{"compound": "orthorhombic CuScSn2S5", "space_group": "Cmc21", "method": "r2SCAN", "volume [Å^3/atom]": 22.4}
{"compound": "tetragonal La2YAl", "space_group": "P4mm", "method": "r2SCAN", "occupation n_5d per La atom": 2.3, "centre of gravity of the occupied La 5d states with respect to the Fermi energy [eV]": -1.06, "occupation n_4f per La atom": 0.1, "centre of gravity of the occupied La 4f states with respect to the Fermi energy [eV]": -0.69, "occupation n_4d per Y atom": 2.0, "centre of gravity of the occupied Y 4d states with respect to the Fermi energy [eV]": -1.31}
{"compound": "tetragonal ScMn2B2", "space_group": "I4/mmm", "method": "r2SCAN", "magnetic moment per atom [μB per atom]": 0.00}
{"compound": "V2AuGa", "space_group": "P4/mmm", "method": "r2SCAN+SOC", "magnetocrystalline anisotropy coefficient [MJ/m³]": -1.60, "magnetocrystalline anisotropy (MCA) [meV per magnetic atom]": -0.30}
{"compound": "hexagonal Nb2V3Si", "space_group": "P63/mmc", "method": "r2SCAN", "width of the photon-energy range with hyperbolic dispersion [eV]": 0.00, "average interband ε₂ between 800 and 2500 nm": 51}
{"compound": "tetragonal Ni3RuGa4", "space_group": "P4/mmm", "system": "ruthenium-99 Mössbauer spectra", "method": "r2SCAN", "δ(Ru) relative to metallic Ru [mm/s]": -0.59, "Ru Mössbauer quadrupole coupling constant e²qQ [mm/s]": 0.27, "principal component of the electric field gradient at the ruthenium site [×10²¹ V/m²]": 3.52, "electric field gradient asymmetry η at the ruthenium nucleus": 0.00}
{"compound": "trigonal ScInIrO6", "space_group": "P-31c", "method": "r2SCAN", "occupation n_3d per Sc atom": 1.2, "scandium 3d band centre (filled states only, valence band top at zero) [eV]": -3.43, "occupation n_5s per In atom": 0.5, "indium 5s band centre (filled states only, valence band top at zero) [eV]": -5.79, "occupation n_5p per In atom": 0.7, "indium 5p band centre (filled states only, valence band top at zero) [eV]": -4.31}
{"compound": "orthorhombic Ba2NiH6", "space_group": "Cmce", "method": "r2SCAN shifted to the HSE06 gap", "n (E ∥ a, λ = 589 nm)": 2.10, "refractive index for 589 nm light polarised parallel to the b-axis": 2.65, "n_c(589 nm)": 2.65}